- B at the Σ9 (221)[1-10] symmetric tilt boundary in face-centred cubic Cu, 1.3 solute atoms/nm²: RPBE (remark: the same calculation in r2SCAN missed its lab check) min. E_seg, E(most stable segregation site) − E(most stable site in bulk Cu) -1.06 eV